AcZnPO (R-3m), neutral H interstitial, 32-atom cell | DFT-PBEsol | max. displacement of host atoms: 0.564 Å
Ca3AsP2 (P-62m), neutral N interstitial defect, 36-atom cell | DFT (r2SCAN) | max. displacement of host atoms: 0.261 Å
Hf2CSn (R-3m), neutral Hf self-interstitial, 28-atom cell | DFT (r2SCAN) | max. displacement of host atoms: 1.872 Å
Mg3Y3AuAgCu (P3), neutral Ag self-interstitial, 27-atom cell | DFT (r2SCAN) | max. displacement of host atoms: 0.541 Å
Sc4O5 (I4/m), neutral H interstitial defect, 36-atom cell | DFT (r2SCAN) | max. displacement of host atoms: 0.230 Å
MoReS3Te (Pm), neutral Li interstitial defect, 24-atom cell | r²SCAN+rVV10 | max. displacement of host atoms: 0.128 Å
YCoSb2 (P4/nmm), neutral H interstitial defect, 32-atom cell | DFT-PBEsol | max. displacement of host atoms: 0.127 Å
TaAs2 (C2/m), neutral P interstitial defect, 36-atom cell | DFT (r2SCAN) | max. displacement of host atoms: 0.278 Å
GaBAs2 (Fmm2), neutral Cu interstitial defect, 32-atom cell | DFT (r2SCAN) | max. displacement of host atoms: 0.137 Å
InSb2Se3 (P-3m1), neutral Sb interstitial, 48-atom cell | r²SCAN+D3(BJ) | max. displacement of host atoms: 0.535 Å
CeCr2CSi2 (P4/mmm), neutral Cr vacancy, 24-atom cell | DFT (r2SCAN) | max. displacement of host atoms: 0.146 Å
SrNiCu2 (R3m), neutral Sr vacancy, 32-atom cell | DFT (r2SCAN) | max. displacement of host atoms: 0.374 Å
Ba2TaRuO6 (P4/mmm), neutral C interstitial, 30-atom cell | DFT (r2SCAN) | max. displacement of host atoms: 1.170 Å
W2TiMoTe8 (P-6m2), neutral Te interstitial, 36-atom cell | r²SCAN+rVV10 (remark: doubtful: the cells may differ in a second way, such as a distortion that only some of them made, so their differences needn't come from the stated change) | max. displacement of host atoms: 1.937 Å
MgZn6O7 (Cm), neutral H interstitial defect, 28-atom cell | DFT (r2SCAN) | max. displacement of host atoms: 0.390 Å
Y4InSnC2 (P-6m2), neutral In self-interstitial, 32-atom cell | DFT (r2SCAN) (remark: doubtful: the result may have an error that comes from the set-up or the analysis) | max. displacement of host atoms: 1.995 Å
IrRhCoAl3 (Pmm2), neutral Ir vacancy (next to 8 Al, 2 Co and 4 Ir), 48-atom cell | DFT-PBEsol | max. displacement of host atoms: 0.150 Å
PbSnSSe (P2/m), neutral Pb interstitial, 32-atom cell | DFT (r2SCAN) | max. displacement of host atoms: 0.811 Å
TiMn2Pt (P4/mmm), neutral H interstitial, 32-atom cell | DFT (r2SCAN) | max. displacement of host atoms: 0.066 Å
Au2InAl3 (P-4m2), neutral Au self-interstitial, 24-atom cell | DFT (r2SCAN) | max. displacement of host atoms: 0.124 Å
Na6OTe2 (P-3m1), neutral Na self-interstitial, 27-atom cell | DFT (r2SCAN) | max. displacement of host atoms: 0.344 Å
Zr3ZnN (Cmcm), neutral Zr vacancy (14-fold site), 30-atom cell | DFT (r2SCAN) | max. displacement of host atoms: 0.188 Å
Y2VIr3 (R-3m), neutral Ir antisite on the vanadium site, 24-atom cell | DFT (r2SCAN) | max. displacement of host atoms: 0.115 Å
TiNb2WAl12 (Cmm2), neutral C interstitial defect, 48-atom cell | DFT (r2SCAN) | max. displacement of host atoms: 0.123 Å
In3BN4 (P-43m), neutral H interstitial defect, 64-atom cell | DFT (r2SCAN) | max. displacement of host atoms: 0.821 Å
CdS (R3m), neutral O interstitial, 40-atom cell | hybrid DFT (HSE06) | max. displacement of host atoms: 0.566 Å
PtTiNb2S8 (P3m1), neutral O interstitial defect, 36-atom cell | r²SCAN+D3(BJ) | max. displacement of host atoms: 0.322 Å
VAl4O7 (Cmcm), neutral O vacancy (site 3 of 3), 24-atom cell | hybrid DFT (HSE06) | max. displacement of host atoms: 0.174 Å
SrAg4Ge2 (P2/m), neutral Ag interstitial, 28-atom cell | DFT (r2SCAN) | max. displacement of host atoms: 1.098 Å
NiPtF6 (R-3), neutral Cu interstitial, 32-atom cell | DFT-PBEsol | max. displacement of host atoms: 0.147 Å
SrGa2Se2Te2 (Cccm), neutral Sr antisite on the Te site, 28-atom cell | DFT-PBEsol | max. displacement of host atoms: 1.142 Å
TlGeVCl6 (P312), neutral H interstitial defect, 27-atom cell | DFT (r2SCAN) | max. displacement of host atoms: 0.827 Å